Computed values

With transition-state theory on rev-vdW-DF2//r2SCAN+rVV10 (no better than guessing on published processes), we obtain for the initial uptake of MoO2Cl2 after the inhibitor 3-hexyne (100 Pa; a layer with a one-molecule gap in each cell wherever it stays) on bare tungsten(110) versus amorphous HfO2, OH coverage 6.7 nm⁻² (at 10 Pa precursor) (remark: this method missed its lab check on sticking probabilities; first steps on ideal surfaces, not a film's selectivity; one patch of a glass that a learned potential made; this approach missed its lab check on selectivity; uptake on W(110) may be too high) a log10 of the uptake selectivity for W(110) over HfO2 (ratio of rates) at 250 °C of 0.0, a log10 of the uptake selectivity for W(110) over HfO2 (ratio of rates) at 400 °C of 0.1 and a log10 of the uptake selectivity for W(110) over HfO2 (ratio of rates) at 550 °C of 0.4.